Simulation summary

- NaTaN2 (R-3m): HSE06 hybrid DFT calculated direct gap Eg^dir 2.92 eV, calculated electronic band gap Eg with SOC included 2.18 eV
- Sr₃GeO₅ (P4/ncc): HSE06 hybrid DFT calculated direct gap Eg^dir 4.58 eV, theoretical density 4.80 g/cm³, energy above the convex hull of competing phases 3 meV per atom
- NaLi₂Al₃Sb₂Te₂Br₂ (Pmc2₁): HSE06 hybrid DFT calculated direct gap Eg^dir 2.05 eV
- LiAg₂VS₄ (I4̄): r2SCAN+rVV10 calculated direct gap Eg^dir 1.21 eV
- vaterite lutetium borate (C2/c): HSE06 hybrid DFT calculated direct gap Eg^dir 7.46 eV, calculated electronic band gap Eg with SOC included 7.37 eV
- rock-salt CdS (Fm-3m): HSE06 hybrid DFT calculated direct gap Eg^dir 2.88 eV, calculated electronic band gap Eg with SOC included 1.24 eV; vs experiment: CdS (P63mc): band gap 2.45 eV (298 K), band gap 2.4 eV (295 K)
- Dy₃Sc₂Ga₃O₁₂ (P1): HSE06 hybrid DFT (remark: 4f levels left out) calculated direct gap Eg^dir 6.18 eV, calculated electronic band gap Eg with SOC included 6.17 eV
- LiPrO₂ (P2₁/c): HSE06 hybrid DFT (remark: 4f levels left out) calculated direct gap Eg^dir 5.25 eV
- ordered Mg₀.₅Cd₀.₅Te (I4̄2d): HSE06+D3 calculated direct gap Eg^dir 2.59 eV, calculated electronic band gap Eg with SOC included 2.30 eV, theoretical density 4.96 g/cm³, energy above the convex hull of competing phases 36 meV per atom
- WPO₅F (P2₁/c): HSE06+D3 calculated direct gap Eg^dir 4.01 eV, theoretical density 4.84 g/cm³
- Rb2PdPtS3 (Fmmm): r2SCAN+rVV10 calculated direct gap Eg^dir 1.33 eV
- sodium tetrasulfide (P2/c): r2SCAN+rVV10 calculated direct gap Eg^dir 1.36 eV